DFT-HSE06 predicts that the (011) surface of Ag2ZnSiS4 in Pc (ending in half a plane of Ag over Ag and S, from the bulk band edges) has an electron affinity χ of 3.4 eV.
r²SCAN+rVV10 predicts that a random solid solution of PbxIn1−xTe (x = 0.733) in Fm-3m, #225 has a V/N of 33 Å³/atom.
DFT-r2SCAN gives the (001) surface of ZnSeO3 in Pbca (ending in O over Zn, from the bulk band edges) an ionisation energy of 7.1 eV.
RPA+ on r²SCAN's orbitals predicts that interstitial Al diffusion in wurtzite GaN (singly positive) (remark: this method missed its lab check) has a (0 0 1) in-plane migration barrier of 1.44 eV.
r²SCAN+rVV10 gives a random solid solution of GexCr1−xTe (x = 0.933) in R3m, #160 an average Ge–Te bond length of 3.00 Å and an average Cr–Te bond length of 2.90 Å.
r²SCAN+rVV10 gives BaTi8S16 in P-3m1 an energy of exfoliation of 23.5 meV Å⁻², a per-atom exfoliation energy of 38 meV per atom, a density of states D(EF) of the free-standing layer of 0.45 per eV per atom, a monolayer work function of 5.59 eV and an out-of-plane distance between a layer's outermost nuclei of 10.52 Å.
r²SCAN+rVV10 with HSE06 band edges predicts that Ag on Cd's site in zinc-blende CdTe in F-43m (in the growth that favours it most) has a defect formation energy at mid-gap of 0.28 eV.
r²SCAN+rVV10 with HSE06 band edges predicts that a vacancy on the Cd sublattice in stannite Cu2CdSiTe4 (at the chemical potential limit most favorable to the defect) (remark: further charges may be stable) has a defect formation energy at mid-gap of 0.37 eV.
DFT-r2SCAN gives the CaP7(10-1) surface in P21/c, #14 (outermost layer Ca, subsurface 2 P) a mean tensile surface stress (τ11 + τ22)/2 of 0.6 N/m.
r²SCAN+rVV10 gives an excess electron self-trapped as a small polaron in Sn2TeSe6 in C2/m, #12 (remark: no self-trapped carrier was found) an EST of 0.00 eV.
r²SCAN+rVV10 predicts that the (210) surface of Po in Pm-3m (ending in Po over Po) has an E_vac − EF of 4.5 eV.
DFT-HSE06 gives the SrMg2As2(10-12) surface in P-3m1, #164 (outermost layer As, subsurface Mg, from the bulk band edges) an ionisation energy of 4.7 eV.
r²SCAN+rVV10 gives the HfS3(010) surface in Cmcm, #63 (outermost layer 2 S, subsurface Hf) a surface energy γ of 0.1 J m⁻².
RPA+ on r²SCAN's orbitals predicts that interstitial Be diffusion in β-Ga2O3 (doubly positive) (remark: this method missed its lab check) has an activation energy for migration along [0 1 0] of 0.85 eV.
DFT-r2SCAN predicts that the MgSO4(110) surface in Cmcm, #63 (outermost layer O, subsurface S and 2 O) has a height of occupied surface states above the valence-band maximum (VBM) of 1.66 eV, an energy separation of unfilled surface states below the conduction-band bottom of 0.20 eV and a mean tensile surface stress (τ11 + τ22)/2 of 0.2 N/m.
DD-RSH-CAM predicts that a vacancy on the F sublattice in θ-AlF3 (Wyckoff 8j, x = 0.12, y = 0.12, z = 0.09) has an ε(0/+) − Ev of 11.32 eV, an Ec − ε(0/+) of 3.97 eV, an ε(−/0) − Ev of 11.41 eV and an Ec − ε(−/0) of 3.88 eV.